Computed values

[optB88-vdW] orthorhombic TaAlIr₃ [Cmcm]: calculated Eg = 0.00 eV
[SOGGA11] tetragonal K₂BeGeTe₄ [I4̄], +3% biaxial strain in (001), no Poisson relaxation: calculated Eg = 1.29 eV